First-principles data

When Y3RhZn8 (R3m) is calculated with r²SCAN, the Y 4d projected DOS at the Fermi level (states/eV per Y atom) is 0.80, the Rh 4d projected DOS at the Fermi level (states/eV per Rh atom) is 0.54 and the Zn 3d projected DOS at the Fermi level (states/eV per Zn atom) is 0.011.
We ran r²SCAN on ScCuIn5 (P4/mmm) and found that its Sc 3d projected DOS at the Fermi level (states/eV per Sc atom) is 0.68, its Cu 3d projected DOS at the Fermi level (states/eV per Cu atom) is 0.12, its In 5s projected DOS at the Fermi level (states/eV per In atom) is 0.11 and its In 5p projected DOS at the Fermi level (states/eV per In atom) is 0.23.
We ran r²SCAN on Ba2Ag3Al5 (Ibam) and found that its Ba 5d projected DOS at the Fermi level (states/eV per Ba atom) is 0.60, its Ag 4d projected DOS at the Fermi level (states/eV per Ag atom) is 0.062 and its Al 3p projected DOS at the Fermi level (states/eV per Al atom) is 0.52.
When tetragonal LaSc4Mg5 intermetallic (P4/mmm) is calculated with r²SCAN, the La 5d projected DOS at the Fermi level (states/eV per La atom) is 1.58, the La 4f projected DOS at the Fermi level (states/eV per La atom) is 0.13 and the Sc 3d projected DOS at the Fermi level (states/eV per Sc atom) is 1.32.
We ran r²SCAN on orthorhombic MgTi5In2 intermetallic (Amm2) and found that its Ti 3d projected DOS at the Fermi level (states/eV per Ti atom) is 0.62, its In 5s projected DOS at the Fermi level (states/eV per In atom) is 0.007 and its In 5p projected DOS at the Fermi level (states/eV per In atom) is 0.17.
We ran r²SCAN on hexagonal scandium ruthenium phosphide (ScRu6P4) (P-6m2) and found that its Sc 3d projected DOS at the Fermi level (states/eV per Sc atom) is 0.29, its Ru 4d projected DOS at the Fermi level (states/eV per Ru atom) is 0.50 and its P 3p projected DOS at the Fermi level (states/eV per P atom) is 0.13.
When CoCu2Al3 (P4/mmm) is calculated with r²SCAN, the Co 3d projected DOS at the Fermi level (states/eV per Co atom) is 0.21, the Cu 3d projected DOS at the Fermi level (states/eV per Cu atom) is 0.044 and the Al 3p projected DOS at the Fermi level (states/eV per Al atom) is 0.15.
We ran r2SCAN+rVV10 on Rb8Ru3O8 (C2/m) and found that its Ru 4d projected DOS at the Fermi level (states/eV per Ru atom) is 2.11 and its O 2p projected DOS at the Fermi level (states/eV per O atom) is 0.46.
We ran r²SCAN on trigonal IrLiTeO6 (P-31c) and found that its Ir 5d projected DOS at the Fermi level (states/eV per Ir atom) is 0.87, its Te 5s projected DOS at the Fermi level (states/eV per Te atom) is 0.032, its Te 5p projected DOS at the Fermi level (states/eV per Te atom) is 0.024 and its O 2p projected DOS at the Fermi level (states/eV per O atom) is 0.13.
When monoclinic Ba3MgIn3 intermetallic (C2/m) is calculated with r²SCAN, the Ba 5d projected DOS at the Fermi level (states/eV per Ba atom) is 0.85, the In 5s projected DOS at the Fermi level (states/eV per In atom) is 0.029 and the In 5p projected DOS at the Fermi level (states/eV per In atom) is 1.16.
We ran r2SCAN+rVV10 on orthorhombic Sr2RhPdBi4 intermetallic (Amm2) and found that its Sr 4d projected DOS at the Fermi level (states/eV per Sr atom) is 0.24, its Rh 4d projected DOS at the Fermi level (states/eV per Rh atom) is 0.54, its Pd 4d projected DOS at the Fermi level (states/eV per Pd atom) is 0.21, its Bi 6s projected DOS at the Fermi level (states/eV per Bi atom) is 0.035 and its Bi 6p projected DOS at the Fermi level (states/eV per Bi atom) is 0.37.
When orthorhombic niobium vanadium boride (NbVB3) (Cmcm) is calculated with r²SCAN, the Nb 4d projected DOS at the Fermi level (states/eV per Nb atom) is 0.52, the V 3d projected DOS at the Fermi level (states/eV per V atom) is 1.00 and the B 2p projected DOS at the Fermi level (states/eV per B atom) is 0.075.